Computed values

SrAg3Al2 (space group Cmcm) by SCAN+rVV10 → average DOS within approximately ±0.4 eV of the Fermi level 0.367 states/eV per atom
LiC₂H₃O₅ (space group P1, triclinic) by CAM-B3LYP → theoretical largest gap near E_F 8.541 eV, theoretical energy gap between occupied and unoccupied states 8.541 eV